| Formula | Space group | Case | Method | Remark | CBM effective mass [m_0] |
|---|---|---|---|---|---|
| C5H4N2O3Se2 | P-1, No. 2 | - | r2SCAN+D3(BJ) | - | 2.48 |
| Sc2Sr2BaO6 | I4/mmm, No. 139 | - | r2SCAN | - | 1.06 |
| RuCaSrH6 | F-43m, No. 216 | - | SCAN | - | 0.72 |
| VLi3O4 | P2/c, No. 13 | [010] axis strained by -3%, remaining dimensions unchanged | r2SCAN | - | 3.42 |
| COSe | R3m, No. 160 | biaxial ε_∥ = +1.5%, (10-10) plane | HSE06+D3 | - | 1.42 |
| Zn2Be2MgS5 | R3m, No. 160 | biaxial ε_∥ = -3%, (10-10) plane | GAM | doubtful | 0.31 |
| SnCr2MnO6 | R3, No. 146 | - | r2SCAN | - | 1.54 |
| Al2SrS4 | I422, No. 97 | - | PBEsol | - | 0.45 |
| GaAlS2Te | Pmm2, No. 25 | +1.5% shear deformation between [100] and [001] | r2SCAN | doubtful | 0.53 |
| AuNaI6 | P-1, No. 2 | - | r2SCAN | - | 1.63 |
| C6Al2Cl10N2S4 | P-1, No. 2 | at a pressure of 1.5 GPa | r2SCAN+rVV10 | doubtful | 1.82 |
| C3H6N8 | P-1, No. 2 | - | HSE06+D3(BJ) | - | 3.46 |
| C7H11NO4 | P2_1, No. 4 | at a pressure of 4 GPa | rVV10 | doubtful: two programs disagree under rVV10 | 3.89 |
| BaRa2Sc3Si3H3 | R3 | - | PBEsol | doubtful: it relaxed to a cell whose proportions differ from the given one's by over 8% | 0.44 |
| chalcopyrite AlAgS2 | - | - | PBEsol+D3(BJ) | - | 0.22 |
| Ca2Cs2H2Cl3F | Cmcm, No. 63 | - | r2SCAN | - | 0.60 |
| VAl3O7 | R3m, No. 160 | in the Ga3VO7 lattice | HSE06 | doubtful | 5.03 |
| CI4 | Fdd2, No. 43 | - | GLLB-SC | - | 0.56 |
| PbInScCl6 | P312, No. 149 | in the ScInPbBr6 lattice | r2SCAN | - | 3.37 |
| In2NaAgTe4 | I-42m, No. 121 | - | TASK | - | 0.18 |
| MoRb2OCl5 | I4mm, No. 107 | biaxial ε_∥ = -1%, (110) plane | LDA | doubtful: the gap is so narrow that the bands may be inverted | 1.64 |
| Sr3Ga3Ge2TaO14 | P321 | +3% biaxial strain in the (0001) plane, other dimensions held | r2SCAN+D3(BJ) | - | 0.42 |
| Pb4MgSe5 | R-3m, No. 166 | - | r2SCAN | - | 0.24 |
| BaLi2SiO4 | I-42m, No. 121 | biaxial ε_∥ = -2%, (100) plane | HSE06 | - | 0.56 |
| BiTlNaCs | R3m, No. 160 | - | optB86b-vdW | - | 0.32 |
| M'-TaYO4 | P2/c, No. 13 | +1.2% shear deformation between [010] and [001] | r2SCAN | - | 1.71 |
| IrCaNaH6 | P4/nmm, No. 129 | - | mBJ | - | 0.69 |
| As4N6O | Pnnm | on the lattice of P4N6O | r2SCAN | - | 0.61 |
| Mo2Ba6N6O | R-3, No. 148 | - | PBEsol | - | 1.31 |
| SnHgPb2S4 | R-3m, No. 166 | - | r2SCAN | - | 0.25 |
| LaSiNbO6 | P-31c, No. 163 | - | TM | - | 1.38 |
| Tl2TeO4 | I4/mmm, No. 139 | - | LDA | - | 0.54 |